DFT results

formula & space group & functional & result \\
\hline
triclinic C$_{12}$H$_7$Br$_3$O & P-1 & r²SCAN+rVV10 & elastic constant (C11) 13.6 GPa; elastic constant (C12) 11.0 GPa; elastic constant (C13) 8.5 GPa; elastic constant (C22) 13.3 GPa; elastic constant (C23) 7.1 GPa; elastic constant (C33) 17.5 GPa \\
rhombohedral Sr$_2$GeI$_6$ & R-3m & r²SCAN+rVV10 & energy above hull 37 meV/atom; cohesive energy 3.21 eV/atom; density 4.46 g/cm³; formation energy with spin-orbit coupling -1.345 eV/atom \\
orthorhombic Sc$_3$Hf$_2$Cu$_3$ & Immm & r2SCAN meta-GGA & calculated band gap with spin-orbit coupling 0.00 eV \\
trigonal CaY$_2$Ag$_3$ & P-3m1 & r2SCAN meta-GGA & electrons per atom (filled shells, Y 4d) 2.2; band centre from the Fermi level (filled shells, Y 4d) -1.75 eV; electrons per atom (filled shells, Ag 4d) 9.8; band centre from the Fermi level (filled shells, Ag 4d) -5.13 eV \\
cubic TiRhIrCu & F-43m & r2SCAN meta-GGA & nearest neighbours (Rh–Cu) 2.61 Å; nearest neighbours (Ti–Ir) 2.61 Å; nearest neighbours (Ti–Rh) 2.61 Å \\
hexagonal CrFeIr$_6$ & P-6m2 & r2SCAN meta-GGA & states at Fermi level with spin-orbit coupling 0.80 per eV per atom; cohesive energy with spin-orbit coupling 5.94 eV/atom \\
monoclinic Ba$_3$B$_6$O$_{11}$(OH)$_2$ & Pc & r2SCAN meta-GGA & electrons per atom (filled shells, Ba 5p) 5.9; band centre from the valence band top (filled shells, Ba 5p) -10.54 eV; electrons per atom (filled shells, H 1s) 0.4; band centre from the valence band top (filled shells, H 1s) -6.24 eV; electrons per atom (filled shells, B 2p) 1.1; band centre from the valence band top (filled shells, B 2p) -5.25 eV \\
monoclinic CrTa$_2$Te$_6$ & C2/m & r²SCAN+rVV10 & electrons per atom (filled shells, Cr 3d) 4.9; band centre from the Fermi level (filled shells, Cr 3d) -2.18 eV; electrons per atom (filled shells, Ta 5d) 4.0; band centre from the Fermi level (filled shells, Ta 5d) -2.76 eV; electrons per atom (filled shells, Te 5s) 1.8; band centre from the Fermi level (filled shells, Te 5s) -11.41 eV \\
tetragonal Li$_2$CaSiSe$_4$ & I-42m & r²SCAN shifted to the HSE06 gap & calculated onset above band gap 1.12 eV; onset of direct absorption at 10 per μm 4.29 eV; direct absorption at 589 nm 0.00 per μm; efficiency of an ideal solar cell 0.5 μm thick by direct absorption 0.8 % \\
C13H13N & P21 & r²SCAN+rVV10 & mean Bader charge (C) 0.07 e; mean Bader charge (H) 0.03 e; mean Bader charge (N) -1.29 e \\
cubic NbNi$_2$Zn & Fm-3m & r2SCAN meta-GGA & electrons per atom (filled shells, Nb 4d) 4.6; band centre from the Fermi level (filled shells, Nb 4d) -2.96 eV; electrons per atom (filled shells, Ni 3d) 8.8; band centre from the Fermi level (filled shells, Ni 3d) -2.24 eV; electrons per atom (filled shells, Zn 3d) 9.9; band centre from the Fermi level (filled shells, Zn 3d) -7.31 eV \\
K4Ce3HfSe8 & R-3m & r²SCAN+rVV10 & states at the Fermi level 0.46 per eV per atom \\